SrNiGe2 [Cmcm], -2.4% biaxial strain in the (010) plane by r2SCAN → DOS near EF (about ±0.2 eV) 0.455 states/eV per atom, E_strained − E_unstrained 8.722 meV/atom, average in-plane normal stress (+ tensile, − compressive) -2.989 GPa